Computed values

Crystal & Space group & Functional & Computed band-gap energy [eV] \\
\hline
ordered Sr$_{0.75}$Ca$_{0.25}$O & Cmmm & DFT-r2SCAN & 3.78 \\
Li2MgMn3O8 & P4332 & DFT-HSE06 & 3.81 \\